When a chlorine interstitial defect in zinc-blende SiC (charge state +1, free-carrier scattering neglected, defect concentration 1 × 10²⁰ cm⁻³, T = 300 K, RTA) is calculated with PBEsol (partly with r2SCAN force constants) + T-matrix and Boltzmann transport (remark: the same calculation in r2SCAN missed its lab check on dopants that give free carriers; the defect's scattering is probably a little low; may not be converged in the phonon mesh; from a small supercell, whose images affect the defect strongly), the phonon frequency at 50% thermal conductivity accumulation is 2.6 THz and the MFP below which phonons contribute 50% of the lattice thermal conductivity is 1200 nm.